First-principles data

Calculations on NH$_{2}$(a) → NH(a) + H(a) on the Ru(10$\bar{1}$5) facet with optB88-vdW//rev-vdW-DF2 (remark: the same calculation in rev-vdW-DF2 missed its lab check) yield a barrier height from the adsorbed reactant to the transition state of 1.24 eV. Calculations on SiHI$_{2}$(a) → SiHI(a) + I(a) on the Mo(111) facet with RPBE//rev-vdW-DF2 (remark: the saddle is mainly another motion than the bond's breaking; a reactant or product has no intact minimum; further bonds break past the saddle) yield a barrier height from the adsorbed reactant to the transition state of 0.08 eV.